Computed values

Within MACE-MPA-0 (machine-learned potential), CHf<sub>3</sub>N<sub>2</sub>V (I4mm) is found to have a shear modulus (Hill average) of 124.0 GPa, a Young's modulus (Hill average) of 312.7 GPa, an elastic constant C11 of 399.8 GPa, an elastic constant C12 of 124.1 GPa, an elastic constant C13 of 130.1 GPa and an elastic constant C33 of 397.2 GPa.

Within SevenNet-l3i5 (machine-learned potential), Mg<sub>3</sub>Ti<sub>2</sub> (R-3m) is found to have a shear modulus (Hill average) of 9.88 GPa, a Young's modulus (Hill average) of 27.97 GPa, an elastic constant C11 of 76.13 GPa, an elastic constant C12 of 57.32 GPa, an elastic constant C13 of 33.64 GPa and an elastic constant C33 of 92.97 GPa.

Within DFT-r2SCAN, Mn3Pb (Cmcm) (remark: doubtful) is found to have a shear modulus (Hill average) of 41.33 GPa, a Young's modulus (Hill average) of 100.3 GPa, a Poisson's ratio (Hill average) of 0.213, a longitudinal speed of sound in a polycrystal of 3.641 km/s, a transverse speed of sound in a polycrystal of 2.198 km/s and an elastic Debye temperature of 275.8 K.

Within PET-MAD-S 1.6 (machine-learned potential), CsHgBrCl2 (P21/m) is found to have a shear modulus (Hill average) of 3.94 GPa, a Young's modulus (Hill average) of 10.27 GPa, a highest zone-centre vibration of the computed cell of 265.3 cm⁻¹, a Poisson's ratio (Hill average) of 0.304, a longitudinal speed of sound in a polycrystal of 1.908 km/s and a transverse speed of sound in a polycrystal of 1.013 km/s.

Within DFT-PBEsol, MgCdSe2 (I-42d) is found to have a shear modulus (Hill average) of 15.03 GPa, a Young's modulus (Hill average) of 40.95 GPa, an elastic constant C11 of 60.54 GPa, an elastic constant C12 of 43.74 GPa and an elastic constant C13 of 43.94 GPa.

Within DFT-PBEsol, Cd3Hg2S3Se2 (R3m) is found to have a shear modulus (Hill average) of 15.74 GPa, a Young's modulus (Hill average) of 43.22 GPa, an elastic constant C11 of 83.08 GPa, an elastic constant C12 of 46.08 GPa, an elastic constant C13 of 41.23 GPa and an elastic constant C33 of 88.58 GPa.

Within DFT-PBEsol, S<sub>4</sub>SbSc<sub>4</sub> (I4/m) is found to have a shear modulus (Hill average) of 42.73 GPa, a Young's modulus (Hill average) of 108.0 GPa, an elastic constant C11 of 149.4 GPa, an elastic constant C12 of 33.80 GPa, an elastic constant C13 of 31.19 GPa and an elastic constant C33 of 199.1 GPa.

Within MACE-MPA-0 (machine-learned potential), NbTaW<sub>2</sub> (Imm2) is found to have a shear modulus (Hill average) of 94.10 GPa, a Young's modulus (Hill average) of 253.9 GPa, a Poisson's ratio (Hill average) of 0.349, a longitudinal speed of sound in a polycrystal of 5.097 km/s, a transverse speed of sound in a polycrystal of 2.453 km/s and an elastic Debye temperature of 319.1 K.

Within DFT-PBEsol, Ac<sub>4</sub>N<sub>2</sub>O<sub>3</sub> (C2/m) is found to have a shear modulus (Hill average) of 30.43 GPa, a Young's modulus (Hill average) of 80.96 GPa, a Poisson's ratio (Hill average) of 0.330, a longitudinal speed of sound in a polycrystal of 3.737 km/s and a transverse speed of sound in a polycrystal of 1.881 km/s.

Within MACE-MPA-0 (machine-learned potential), B<sub>2</sub>GaO<sub>6</sub>Sr (R-3) is found to have a shear modulus (Hill average) of 35.13 GPa, a Young's modulus (Hill average) of 94.71 GPa, an elastic constant C11 of 186.4 GPa, an elastic constant C12 of 83.97 GPa, an elastic constant C13 of 72.16 GPa and an elastic constant C33 of 126.1 GPa.

Within SevenNet-l3i5 (machine-learned potential), TiWNbC3 (P3m1) is found to have a shear modulus (Hill average) of 137.6 GPa, a Young's modulus (Hill average) of 358.2 GPa, an elastic constant C11 of 492.1 GPa, an elastic constant C12 of 198.2 GPa, an elastic constant C13 of 232.2 GPa and an elastic constant C33 of 404.4 GPa.

Br<sub>3</sub>ClSe<sub>4</sub>V<sub>4</sub> (Cm) was studied in rVV10, where its shear modulus (Hill average) equals 18.87 GPa, its Young's modulus (Hill average) equals 47.63 GPa, its highest zone-centre vibration of the computed cell equals 315.4 cm⁻¹, its largest spin moment on one atom equals 1.882 μB and its Poisson's ratio (Hill average) equals 0.262.

Within PET-OMat-S (machine-learned potential), CaLaRh<sub>2</sub> (P4/mmm) is found to have a shear modulus (Hill average) of 19.93 GPa, a Young's modulus (Hill average) of 54.67 GPa, an elastic constant C11 of 109.5 GPa, an elastic constant C12 of 70.75 GPa, an elastic constant C13 of 45.70 GPa and an elastic constant C33 of 101.8 GPa.

Within SevenNet-0 (machine-learned potential), AuC<sub>2</sub>Ti<sub>4</sub>Zn (P-6m2) is found to have a shear modulus (Hill average) of 54.88 GPa, a Young's modulus (Hill average) of 141.9 GPa, an elastic constant C11 of 199.5 GPa, an elastic constant C12 of 75.38 GPa, an elastic constant C13 of 76.54 GPa and an elastic constant C33 of 175.3 GPa.

Within SevenNet-l3i5 (machine-learned potential), Ag<sub>4</sub>AsO<sub>12</sub>PTa<sub>2</sub> (P1) is found to have a shear modulus (Hill average) of 20.06 GPa, a Young's modulus (Hill average) of 53.68 GPa, a highest zone-centre vibration of the computed cell of 986.0 cm⁻¹, an energy of mixing from Ag2TaAsO6 and Ag2TaPO6 in the P-1 structure of 2.942 meV/atom, a Poisson's ratio (Hill average) of 0.338 and a longitudinal speed of sound in a polycrystal of 3.667 km/s.

Within DFT-PBEsol, AuBrO<sub>2</sub>Sr<sub>2</sub> (R-3m) is found to have a shear modulus (Hill average) of 17.77 GPa, a Young's modulus (Hill average) of 47.90 GPa, an elastic constant C11 of 83.06 GPa, an elastic constant C12 of 45.12 GPa and an elastic constant C13 of 33.17 GPa.